Computed values

[M06-SX] SnSi3 (space group R3m): calculated energy gap = 0.50 eV
[DSH] InGa2P3 (space group Cmc21, #36), +2.4% biaxial (100) strain at constant perpendicular cell length: calculated energy gap = 1.83 eV
[DFT-HSE06] Pb2CdSn3Se6 (space group C2/m, #12), in the unit cell of Pb2CdSn3S6: calculated energy gap = 0.26 eV
[HSE12] SnSi2 (space group I-4m2), at 2 GPa: calculated energy gap = 0.97 eV
[DFT (LDA)] ZrCuSn (space group P63mc), +1.5% biaxial strain in the (0001) plane: calculated energy gap = 0.00 eV
[DFT-HSE06] YCuSnS3 (space group Ama2, #40): calculated energy gap = 2.01 eV
[DFT-HSE06] Y3PtZn3Si2 (space group P-62m, #189): calculated energy gap = 0.00 eV
[DFT-HSE06] Y2CoNiIn4 (space group Amm2, #38): calculated energy gap = 0.00 eV
[DFT-HSE06] NaRbBi2Te4 (space group C2, #5): calculated energy gap = 1.43 eV
[HISS] Co3PtSi8 (space group Pm-3m, #221): calculated energy gap = 0.00 eV
[DSH] KH2SI (space group Pmma): calculated energy gap = 6.78 eV
[r2SCANh] Li2MgGeTe4 (space group I-4, #82), +2% biaxial (001) strain at constant perpendicular cell length: calculated energy gap = 1.97 eV
[B1WC] BiSbSTeSe (space group Cm, #8), -1% (100) biaxial strain: calculated energy gap = 0.74 eV
[DFT-HSE06] Zn4SnSiO8 (space group I-4, #82): calculated energy gap = 3.62 eV
[TM] NbMoW10 (space group P-1, #2): calculated energy gap = 0.00 eV
[DFT-HSE06] K3LuTa2O8 (space group P-3m1, #164), in the unit cell of K3LuV2O8: calculated energy gap = 6.04 eV
[DFT-HSE06] LiIBr2 (space group P63/mmc, #194), +2% strain applied along the [1-100] axis: calculated energy gap = 1.78 eV
[HSE06+D3(BJ)] PSI (space group C2/m): calculated energy gap = 1.40 eV
[TASK] ZnO: calculated energy gap = 2.12 eV; vs experiment: band gap 3.3 eV (hexagonal)
[DFT-PBEsol] PdP2 (space group C2/c), on the lattice of PdAs2: calculated energy gap = 0.31 eV; vs experiment: unstrained PdP2 (C2/c): band gap 0.65 eV
[HSE06+D3] Hf2ZrSSe5 (space group Cm, #8), +2% biaxial (001) strain at constant perpendicular cell length: calculated energy gap = 1.45 eV
[SCAN] CaF2 (space group Fm-3m): calculated energy gap = 7.92 eV; vs experiment: band gap 12.0 eV (298 K)
[PBEsol+D3(BJ)] Cs2TeBr3Cl3 (space group Cm, #8): calculated energy gap = 1.69 eV
[HSE06+D3] As2Se3 (space group P-3m1, #164), +0.8% (0001) biaxial strain: calculated energy gap = 0.89 eV; vs experiment: unstrained As2Se3 (amorphous): optical gap 1.7 eV (optical absorption edge)